Task: estimate the r2SCAN meta-GGA result for tetragonal Mg₂BaCsF₇ (P4/mmm, tetragonal).
Answer: non-SOC r2SCAN band gap 7.14 eV